First-principles data

a-GaZnO (Ga:Zn = 1:1), O atom (bonded to 1 Ga and 3 Zn; 2.68 Å from the defect) at an O vacancy holding one H (charge +1; as H on metal; the missing O was bonded to 2 Ga and 1 Zn; nearest metals Ga at 1.6 Å, Ga at 2.0 Å, Zn at 2.5 Å, Zn at 3.1 Å and Zn at 3.3 Å); r2SCAN (remark: not checked against measurements; a learned potential made the glass; without the cell's charged background, about 0.2 eV higher per unit of positive charge; with the core hole its sign may differ); initial-state O 1s binding energy relative to the average for oxygen in the defect-free film: 0.51 eV; ΔE_B(O 1s, initial state) with respect to the same site in the defect-free cell: 0.12 eV
amorphous In-Ga oxide (In:Ga = 3:1), O atom (bonded to 2 In and 1 Ga; 3.29 Å from the defect) at an O vacancy (charge 0; the missing O was bonded to 2 In and 1 Ga; nearest metals In at 1.9 Å, In at 2.1 Å, Ga at 2.1 Å, In at 3.4 Å and In at 3.5 Å); r2SCAN (remark: such values missed their lab check; a learned potential made the glass; it may ionize in a larger cell); nuclear quadrupole coupling constant C_Q of ¹⁷O: 3.97 MHz; asymmetry parameter η of the electric field gradient tensor: 0.37